trigonal ditantalum nitride (P-31m), C in an interstitial position, another low site, C next to 6 Ta, host N displaced off the lattice sites, 2.14 Å from the nearest ideal Ta site; r²SCAN; minimum C-Ta distance: 2.17 angstrom; separation between the carbon atom and the closest vacant nitrogen lattice site: 2.5 angstrom